DFT results

| compound | system | method | remark | min(apc, bpc, cpc) [angstrom] | middle pseudocubic lattice parameter [angstrom] | longest pseudocubic lattice parameter [angstrom] |
|---|---|---|---|---|---|---|
| antipolar orthorhombic (Pbca) ZrO2 with Al on 12.5% of the cation sites and compensating vacancies on 3.12% of the O sites, with the dopants clustered on neighbouring sites | stress-free, Zr28Al4O62 cell | r2SCAN meta-GGA | not checked against measurements | 5.001 | 5.030 | 5.231 |
| non-polar orthorhombic (Pbcn) HfO2 with Ga on 9.38% of the cation sites and V on 9.38% of the cation sites | stress-free, one quasi-random Hf26Ga3V3O64 cell | DFT (PBEsol) | not checked against measurements | 4.844 | 5.116 | 5.667 |
| polar o-ZrO2 with 12.5% of the cations replaced by Ce | film constrained in plane to the (111) net of the polar phase, biaxially strained by 0%, own lowest-energy orientation, alloy modeled by one Zr28Ce4O64 SQS | DFT (PBEsol) | not checked against measurements | 5.106 | 5.134 | 5.285 |
| tetragonal P42/nmc ZrO2 with Sc substituting 3.12% of the cation sites and H substituting 1.56% of the anion sites | stress-free, Zr31ScO63H SQS supercell, one configuration | DFT-LDA | not checked against measurements | 5.028 | 5.028 | 5.103 |
| HfO2 (polar orthorhombic Pca2₁) doped with In on 6.25% of the cation sublattice and charge-balanced by vacancies on 1.56% of O sites | film constrained in plane to the (111) net of the polar phase, biaxially strained by 0%, own lowest-energy orientation, alloy modeled by one Hf30In2O63 SQS | DFT-LDA | not checked against measurements | 4.987 | 5.013 | 5.191 |
| antipolar orthorhombic (Pbca) ZrO2 with Lu on 6.25% of the cation sites and compensating vacancies on 1.56% of the O sites | clamped to the polar phase's (111) plane at -2% biaxial strain, in its own lowest orientation, one quasi-random Zr30Lu2O63 cell | DFT (PBEsol) | not checked against measurements | 4.999 | 5.064 | 5.214 |
| HfO2 (polar orthorhombic Pca2₁) doped with Be on 3.12% of the cation sublattice and charge-balanced by vacancies on 1.56% of O sites | film constrained in plane to the (111) net of the polar phase, biaxially strained by -2%, own lowest-energy orientation, alloy modeled by one Hf31BeO63 SQS | DFT (PBEsol) | not checked against measurements | 4.989 | 4.994 | 5.188 |
| Sc:HfO2 in the non-polar Pbcn phase, with Sc on 6.25% of cation sites and compensating V_O on 1.56% of O sites | film constrained in plane to the (001) net of the polar phase, biaxially strained by -2%, own lowest-energy orientation, alloy modeled by one Hf30Sc2O63 SQS | r2SCAN meta-GGA | not checked against measurements | 4.929 | 5.135 | 5.739 |
| Ce-doped antipolar orthorhombic Pbca Hf0.5Zr0.5O2 with 6.25% of the cation sites occupied by Ce | film constrained in plane to the (001) net of the polar phase, biaxially strained by +3%, own lowest-energy orientation, alloy modeled by one Hf15Zr15Ce2O64 SQS | r2SCAN+rVV10 | not checked against measurements | 4.917 | 5.219 | 5.428 |
| Tb-doped, O-deficient tetragonal Hf0.5Zr0.5O2 (P42/nmc) with Tb on 6.25% of cation sites and compensating vacancies on 1.56% of O sites | stress-free, Hf15Zr15Tb2O63 SQS supercell, one configuration | r2SCAN meta-GGA | not checked against measurements | 5.095 | 5.105 | 5.196 |
| antipolar orthorhombic (Pbca) HfO2 with Al on 6.25% of the cation sites and P on 6.25% of the cation sites | stress-free, one quasi-random Hf28Al2P2O64 cell | DFT-LDA | not checked against measurements | 4.952 | 5.010 | 5.109 |
| ZrO2 (polar orthorhombic Pca2₁) doped with Ca on 6.25% of the cation sublattice and charge-balanced by vacancies on 3.12% of O sites | film constrained in plane to the (111) net of the polar phase, biaxially strained by 0%, own lowest-energy orientation, alloy modeled by one Zr30Ca2O62 SQS | r2SCAN meta-GGA | not checked against measurements; the best-oriented polar phase is strongly distorted | 5.106 | 5.159 | 5.235 |
| monoclinic P21/c Hf0.75Zr0.25O2 with 3.12% cation-site Ca doping and 1.56% of O sites vacant for charge compensation | stress-free, Hf23Zr8CaO63 SQS supercell, one configuration | r2SCAN+rVV10 | not checked against measurements | 5.113 | 5.197 | 5.283 |
| Hf0.5Zr0.5O2 in the centrosymmetric, antipolar orthorhombic Pbca structure | film constrained in plane to the (101) net of the polar phase, biaxially strained by -3%, own lowest-energy orientation, alloy modeled by one Hf16Zr16O64 SQS | r2SCAN+rVV10 | not checked against measurements | 4.889 | 5.048 | 5.234 |
| antipolar o-Hf0.25Zr0.75O2 (Pbca) with 6.25% La cation substitution compensated by 1.56% vacancies on the O sublattice | stress-free, Zr23Hf7La2O63 SQS supercell, one configuration | r2SCAN+rVV10 | not checked against measurements | 5.051 | 5.120 | 5.279 |
| Sn-doped antipolar orthorhombic Pbca Hf0.5Zr0.5O2 with 6.25% of the cation sites occupied by Sn | film constrained in plane to the (001) net of the polar phase, biaxially strained by -2%, own lowest-energy orientation, alloy modeled by one Hf15Zr15Sn2O64 SQS | r2SCAN+rVV10 | not checked against measurements | 4.936 | 5.150 | 5.240 |
| P42/nmc-phase HfO2 with 3.12% Mg cation substitution, charge-compensated by vacancies on 1.56% of O sites, plus uncompensated vacancies on another 1.56% of O sites | stress-free, Hf31MgO62 SQS supercell, one configuration | r2SCAN meta-GGA | not checked against measurements; the tetragonal cell is distorted, and is tetragonal only on average; the atoms moved further after the cell was relaxed, which leaves some stress | 5.060 | 5.060 | 5.180 |
| antipolar orthorhombic (Pbca) Hf0.5Zr0.5O2 with Ba on 3.12% of the cation sites and compensating vacancies on 1.56% of the O sites | clamped to the polar phase's (111) plane at -2% biaxial strain, in its own lowest orientation, one quasi-random Zr16Hf15BaO63 cell | DFT (PBEsol) | not checked against measurements | 4.984 | 5.061 | 5.216 |
| monoclinic P21/c Hf0.5Zr0.5O2 co-doped with La (9.38%) and V (9.38%) on the cation sublattice | stress-free, Hf13Zr13La3V3O64 SQS supercell, one configuration | r2SCAN+rVV10 | not checked against measurements | 5.140 | 5.193 | 5.379 |
| antipolar o-ZrO2 (Pbca) with 6.25% Ga cation substitution compensated by 1.56% vacancies on the O sublattice | film constrained in plane to the (111) net of the polar phase, biaxially strained by -3%, own lowest-energy orientation, alloy modeled by one Zr30Ga2O63 SQS | r2SCAN+rVV10 | not checked against measurements | 4.967 | 5.041 | 5.195 |
| monoclinic (P21/c) HfO2 with Mg on 3.12% of the cation sites and Nb on 6.25% of the cation sites | stress-free, one quasi-random Hf29Nb2MgO64 cell | r2SCAN meta-GGA | not checked against measurements | 5.100 | 5.168 | 5.289 |
| monoclinic P21/c HfO2 co-doped with Mg (3.12%) and Ta (6.25%) on the cation sublattice | stress-free, Hf29Ta2MgO64 SQS supercell, one configuration | DFT (PBEsol) | not checked against measurements | 5.085 | 5.163 | 5.264 |
| HfO2 (polar orthorhombic Pca2₁) doped with La on 6.25% of the cation sublattice and charge-balanced by vacancies on 1.56% of O sites | film constrained in plane to the (001) net of the polar phase, biaxially strained by +1%, own lowest-energy orientation, alloy modeled by one Hf30La2O63 SQS | DFT-LDA | not checked against measurements | 4.979 | 5.053 | 5.263 |
| Ba,Mo co-doped antipolar orthorhombic Pbca ZrO2 with 3.12% Ba and 3.12% Mo on the cation sites | stress-free, Zr30BaMoO64 SQS supercell, one configuration | DFT-LDA | not checked against measurements | 5.004 | 5.048 | 5.224 |
| antipolar o-Hf0.25Zr0.75O2 (Pbca) with 6.25% Ba cation substitution compensated by 3.12% vacancies on the O sublattice | stress-free, Zr23Hf7Ba2O62 SQS supercell, one configuration | DFT (PBEsol) | not checked against measurements | 5.014 | 5.130 | 5.285 |
| antipolar o-Hf0.75Zr0.25O2 (Pbca) with 6.25% Ba cation substitution compensated by 3.12% vacancies on the O sublattice | stress-free, Hf23Zr7Ba2O62 SQS supercell, one configuration | r2SCAN meta-GGA | not checked against measurements | 5.017 | 5.134 | 5.289 |